According to PBEsol, a neutral vacancy on the P sublattice in YRh5SnP2 in P4/mmm (36-atom simulation cell) has a N(E) within ~0.4 eV of E_F of 0.540 states/eV per atom.